{"formula": "ZrSiO₄ in the amorphous state", "case": "reaction Si-O + H2 → Si-H + H-O of one molecule with one Si-O bond, at one 1.65 Å bond picked as typical, with the attacked Si bonded to 4 O, and the leaving O to 1 Si and 2 Zr at angles of 98° and 139° to the bond", "xc": "rev-vdW-DF2 on r2SCAN+rVV10 geometries", "remark": "not checked against measurements; a learned potential made the glass; the search is unsure in glasses with a metal", "energy of the unreacted molecule adjacent to the bond vs. the isolated molecule and guest-free glass [eV]": 0.23}
{"formula": "Cu on the Si sublattice at the Σ3 (111)[11̄0] symmetric tilt GB of CaF2-type NiSi₂", "case": "one solute atom per 0.88 nm²", "xc": "RPBE", "remark": "not checked against measurements", "change in ideal work of separation per segregant atom, Rice-Wang thermodynamic model, segregant at its most favourable site on either fracture surface (negative if embrittling) [eV]": -1.03}
{"formula": "O interstitial near the SiO₂/4H-SiC(112̄0) interface", "case": "0.6 Å into the amorphous SiO2 from interface 1, bonded to 2 Si at charge +2, bonded to 2 Si at charge -2", "xc": "r²SCAN", "remark": "one site in one model; a metastable level in HSE06; its rebonding leaves an atom further out short of a bond; the defect moves or rebonds away from this site; its depth differs with its charge; the same calculation in HSE06 missed its lab check", "0/-1 trap level above the valence band edge of 4H-SiC [eV]": 2.19}
{"formula": "amorphous indium gallium zinc oxide with an atomic ratio of In:Ga:Zn = 1:2:1", "case": "O atom (bonded to 2 In and 2 Ga; 3.89 Å from the defect) at interstitial H (charge +1; as a hydroxyl; nearest metals Zn at 2.3 Å, In at 2.4 Å, Ga at 2.6 Å, In at 2.6 Å and Ga at 2.8 Å)", "xc": "r²SCAN", "remark": "such values missed their lab check; a learned potential made the glass; the sign means little, as η is near 1", "¹⁷O quadrupolar coupling constant C_Q [MHz]": -1.72, "quadrupolar asymmetry": 0.92}
{"formula": "zirconium disilicide", "sg": "#63", "case": "vacancy-mediated W diffusion, on Zr's site, paired with a vacancy of Zr, axes c < a < b", "xc": "RPBE on r2SCAN geometries", "remark": "not checked against measurements; an upper bound; activation energies built on it missed their lab check", "energy barrier for migration parallel to [100] [eV]": 4.53, "upper bound on the migration barrier within the (010) plane [eV]": 4.72, "highest saddle-point energy for solute jumps, relative to the most stable solute–vacancy pair [eV]": 4.13}
{"formula": "NiSi", "sg": "Pnma", "case": "randomly placed Nb atoms on Ni sites, 6.2 per 100 lattice sites, or 12% of the Ni sites", "xc": "r2SCAN on PBEsol geometries", "remark": "a cell changed shape, which a film might not allow; not fully relaxed", "N(EF) [states/(eV atom)]": 0.34}
{"formula": "wurtzite aluminum nitride", "case": "O-H pair (O_N–Hᵢ), net spin 1 μB at charge +1 and 0 μB at charge 0", "xc": "DD-r2SCAN + one-dimensional multiphonon theory with HSE06 coupling", "remark": "one charge is never the lowest (negative U); such values missed their lab check badly, and real capture can be far faster", "hole-capture cross section of the 0 charge state at 300 K, direct multiphonon process [cm²]": 3.3e-16}
{"formula": "hydroxylated α-Al₂O₃ (0001) facet with bridge-bonded OH at a surface concentration of 15.3/nm²", "case": "surface O atom (bonded to H and Al, and to Ta of the adsorbate; donating 2 H bonds to O; 0.3 Å above the adsorbate-free surface's top heavy atom) beside intact adsorbed Ta(OEt)5, coverage 0.73 per nm²", "xc": "r2SCAN on r2SCAN+rVV10 geometries", "ground-state QTAIM charge of O [e]": -1.46, "Bader charge on core-ionised O, counting the hole's positive charge [e]": -0.91}
{"formula": "amorphous indium gallium zinc oxide with an atomic ratio of In:Ga:Zn = 1:1:4", "case": "O atom (bonded to 1 Ga and 3 Zn; 3.36 Å from the defect) at interstitial H (charge +1; as a hydroxyl; nearest metals Zn at 2.4 Å, Zn at 2.5 Å, Zn at 2.5 Å, Zn at 2.7 Å and In at 3.2 Å)", "xc": "r²SCAN", "remark": "such values missed their lab check; a learned potential made the glass", "¹⁷O quadrupolar coupling constant C_Q [MHz]": 3.90, "quadrupolar asymmetry": 0.87}
{"formula": "amorphous In-Ga-Zn oxide (In:Ga:Zn = 2:1:1)", "case": "O atom (bonded to 2 In and 1 Ga at 1.83 to 2.11 Å), defect-free, quenched sample 8", "xc": "HSE06 on r2SCAN geometries", "remark": "such values missed their lab check; a learned potential made the glass", "¹⁷O quadrupolar coupling constant C_Q [MHz]": 5.07}
{"formula": "the gas-phase dissociative electron attachment e⁻ + Se(NH2)(OtBu) → Se(OtBu) + NH2⁻", "xc": "B2GP-PLYP-D3(BJ)//ωB97X-D3(BJ)", "remark": "not checked against measurements", "thermochemical threshold at 0 K [eV]": 1.84}
{"formula": "amorphous indium gallium zinc oxide with an atomic ratio of In:Ga:Zn = 1:3:6", "case": "O atom (bonded to 4 Zn; 3.41 Å from the defect) at an O vacancy (charge 0; the missing O was bonded to 1 Ga and 2 Zn; nearest metals Zn at 1.3 Å, Ga at 1.6 Å, Ga at 2.8 Å, Zn at 2.9 Å and Zn at 3.4 Å)", "xc": "HSE06 on r2SCAN geometries", "remark": "such values missed their lab check; a learned potential made the glass", "¹⁷O quadrupolar coupling constant C_Q [MHz]": 3.14}